We ran RPBE at r2SCAN's lattice on Zn_Ga–Si_Ga in beta-gallium oxide (charge 0, at a 4-fold site of Ga, C1 symmetry, local vibrational mode: the 2nd highest of 4, mainly a stretch of O-Si) (remark: its lab check passed, but had no case like this) and found that its wave number within the harmonic approximation is 865 1/cm. We ran r2SCAN+rVV10 on a gain peak (mostly the O-H stretch of weakly hydrogen-bonded OH bonded to Si; the 3rd highest in wavenumber of 3 such) in the infrared difference spectrum (after less before, reacting groups only, field normal to the surface, 20 cm-1 line width) of the step O-MoOCl3* + H → O-MoOCl2* + HCl (earlier: MoOCl4 binds at O-H and loses Cl as HCl) on α-cristobalite SiO2(101) with 4.9 single silanols per nm² (1.6 nm² cell) (remark: such values missed their lab check in r2SCAN+rVV10; the product may have lower forms) and found that its wave number (harmonic) is 3702 1/cm. When Li_Ga–F_N in wurtzite gallium nitride (charge 0, Cs symmetry, local vibrational mode: the 6th highest of 6, in a phonon gap) is calculated with r2SCAN (remark: its lab check passed, but had no case like this), the wave number within the harmonic approximation is 364 1/cm and the harmonic frequency with ⁶Li replacing ⁷Li at the defect's Li site is 385 1/cm. When the band of the Si-N stretch of NH2 bonded to Si (mixed with the motion of the slab's own bonds; one mode per cell) at the reacting site after the step N-H* + SiMe3(NMe2) → N-SiMe3* + HNMe2 on β-Si3N4(10-10) with 4.5 NH2 and 4.5 NH per nm² (1.3 nm² cell) is calculated with rev-vdW-DF2 (remark: such values missed their lab check in r2SCAN+rVV10; the product may have lower forms), the wave number (harmonic) is 811 1/cm. We ran r2SCAN+rVV10 on the band of the Si-H stretch of SiH bonded to three Si (2 modes per cell) beside the reacting site before the step PH3(g) → PH2* + H* (at two bonded surface atoms (bare Ge and bare Ge)) on H/Si(110) (H-capped everywhere but the reacting site) (1.3 nm² cell) and found that its harmonic vibrational frequency (intensity-weighted average) is 2141 1/cm, its anharmonic frequency (Morse estimate) is 2061 1/cm and its ω_harm (D in place of H) is 1540 1/cm. We ran rev-vdW-DF2 on the band of the Mo-C stretch of C bonded to three Mo, O and Ru (one mode per cell) at the reacting site after the step Ru(dmbd)(CO)3 → Ru(dmbd)(CO)2* + CO* (dmbd = 2,3-dimethylbutadiene) on bare Mo(110) (1.1 nm² cell) (remark: such values missed their lab check in r2SCAN+rVV10; the product may have lower forms) and found that its wave number (harmonic) is 465 1/cm. We ran r2SCAN+rVV10 on the band of the umbrella of CH3 bonded to Si (2 modes per cell) at the reacting site before the step O-H* + O-SiMe2(NMe2)* → (O)2SiMe2* + HNMe2 (earlier: SiMe2(NMe2)2 binds at O-H and loses NMe2 as HNMe2) on hydroxylated α-Al2O3(0001) surface with 15.3 bridging OH groups per nm² (1.4 nm² cell) (remark: such values missed their lab check in r2SCAN+rVV10) and found that its harmonic vibrational frequency (intensity-weighted average) is 1247 1/cm and its ω_harm (D in place of H) is 995 1/cm. We ran PBEsol on the band of the Mo-O stretch of O bonded to Ga and Mo (mixed with the Ga-O stretch of O bonded to Ga and Mo; bend of OH bonded to two Zn; one mode per cell) at the reacting site before the step O-H* + O-MoO2Cl* → (O)2MoO2* + HCl (earlier: MoO2Cl2 binds at O-H and loses Cl as HCl) on amorphous InGaZnO4 with 6.9 OH per nm² (1.2 nm² cell) (remark: such values missed their lab check in r2SCAN+rVV10; one small patch, and a learned potential made the glass) and found that its wave number (harmonic) is 824 1/cm. We ran HSE06 at r2SCAN's lattice on Be on In's site next to Se on P's site in zinc-blende InP (F-43m) (charge 0, C3v symmetry, local vibrational mode: the highest of 4, 2-fold degenerate) and found that its harmonic wavenumber for a supercell of 64 lattice sites with single-k-point sampling is 493 1/cm. When Y_Hf–Si_Hf in orthorhombic hafnium oxide (HfO2) (Pca21) (charge -1, C1 symmetry, local vibrational mode: the 2nd highest of 3) is calculated with HSE06 at r2SCAN's lattice (remark: its lab check passed, but had no case like this; may lie within the host's longitudinal optical band), the wave number within the harmonic approximation is 825 1/cm. When the band of the antisymmetric deformation of CH3 bonded to N (mixed with the umbrella of CH3 bonded to N; the higher in wavenumber of 2 such; 2 modes per cell) at the reacting site before the step SiMe3* → SiMe2* + Me* (earlier: SiMe3(NMe2) dissociates at its bond to NMe2) on pristine Ru(0001) slab (1.0 nm² cell) is calculated with PBEsol (remark: such values missed their lab check in r2SCAN+rVV10), the harmonic vibrational frequency (intensity-weighted average) is 1427 1/cm. When H_i–F_O in alpha-tin monoxide (charge +2, C1 symmetry, local vibrational mode: the 2nd highest of 3, a bend or wag of H across its bond to O) is calculated with PBEsol at r2SCAN's lattice, the harmonic wavenumber for a supercell of 72 lattice sites with single-k-point sampling is 967 1/cm. When the band of the antisymmetric Mo-O stretch of O bonded to Mo and Y (2 modes per cell) at the reacting site after the step O-H* + MoO2Cl2 → O-MoO2Cl* + HCl on hydroxylated cubic bixbyite Y2O3(111) at a bridging OH coverage of 3.1 per nm² (1.9 nm² cell) is calculated with rev-vdW-DF2 (remark: such values missed their lab check in r2SCAN+rVV10; the product may have lower forms), the harmonic vibrational frequency (intensity-weighted average) is 884 1/cm. When Li_i–Ga_As in zinc-blende gallium arsenide (charge 0, Cs but nearly C3v symmetry, local vibrational mode: the highest of 4, mainly a stretch of Ga-Li) is calculated with HSE06 at r2SCAN's lattice, the harmonic wavenumber for a supercell of 64 lattice sites with single-k-point sampling is 404 1/cm. When the band of the antisymmetric C-H stretch of CH3 bonded to Si (6 modes per cell) at the reacting site after the step SiMe3(NMe2) → SiMe3* + NMe2* on bare monoclinic ZrO2(-111) (1.3 nm² cell) is calculated with rev-vdW-DF2 (remark: such values missed their lab check in r2SCAN+rVV10; the product may have lower forms), the harmonic vibrational frequency (intensity-weighted average) is 3003 1/cm.